Calculated properties

We ran vdW-DF-cx on willemite-II Si3N4 (I-43d) and found that its calculated Eg (direct) is 4.153 eV. Measurements on Si3N4 (c (cubic), Fd-3m) find a band gap of 4.8 eV.
When Al₈P₂As₃Sb₃ (P3m1, trigonal) (uniaxially strained by +2.4% along [0001]) is calculated with HSE06@PBE, the calculated Eg (direct) is 0.910 eV.